DFT results

## Ba2PtBi2 (C2/m)
r2SCAN+rVV10 results
(ρλ)_max (worst transport axis): 113 ×10⁻¹⁶ Ω m²